First-principles data

Within TASK, the (1 0 0) surface of Fe2PdNi2 (P4/mbm) (slab thickness = 6.7 Å) is found to have a work function of 3.80 eV.